DFT results

Within r2SCAN+rVV10, marcasite-type ruthenium diphosphide (101) is found to have a surface energy of 1.91 J/m2.
monoclinic Li2NiO3 (110) (space group C2/m) (spin-unpolarized) was studied in DFT (r2SCAN) (remark: may be polar), where its surface energy equals 1.83 J/m2.
The (101) surface of Y2RuGa (space group P4/mmm) was studied in r2SCAN+rVV10 (remark: perhaps lowered by a distortion), where its surface energy equals 1.62 J/m2.
Within r2SCAN+rVV10, tetragonal Ca2LaNSi (110) (space group P4/mmm) (another cut of the same face) is found to have a surface energy of 1.58 J/m2.
Within r2SCAN+rVV10, TiAl3-type Pd3Ta (101) is found to have a surface energy of 2.74 J/m2.
Within r2SCAN+rVV10, the (001) surface of orthorhombic ZrP2 (zirconium diphosphide) (space group Pnma) is found to have a surface energy of 1.61 J/m2.
The (31-1) surface of ZnBe2O3 (space group Cc) was studied in DFT (r2SCAN), where its surface energy equals 1.32 J/m2.
CHf2Se MAX phase (0001) (another cut of the same face) was studied in DFT (r2SCAN), where its surface energy equals 1.98 J/m2.
Within DFT (r2SCAN), tetragonal Hf3Te2 (001) (space group I4/mmm) is found to have a surface energy of 0.07 J/m2.
The (10-12) surface of NiAs-type ScTe (space group P63/mmc) was studied in r2SCAN+rVV10, where its surface energy equals 0.89 J/m2.
hexagonal Ba2NiSi3 (11-20) (space group P-62m) (spin-unpolarized) was studied in DFT (r2SCAN), where its surface energy equals 0.66 J/m2.
The (11-21) surface of ScCuGe (space group P-62m) was studied in DFT (r2SCAN), where its surface energy equals 1.48 J/m2.